Crystal & Space group & Case & Functional & Result \\
\hline
CoNiAlSi2 & P2/c & 2 + 2 superlattice & r²SCAN & atomic volume 12.3 Å³ per atom \\
MnSeTe & - & two-dimensional (2D) nanosheet, parallel-stacked bilayer, Se on top of Mn & rVV10 & near-Fermi-level density of states (DOS, window half-width ≈ 0.2 eV) 0.565 states/eV per atom; spin polarization near the Fermi level 14.01 %; largest local spin magnetic moment μ$_{spin}$ 3.020 Bohr magnetons; bilayer binding energy 0.413 J/m2 \\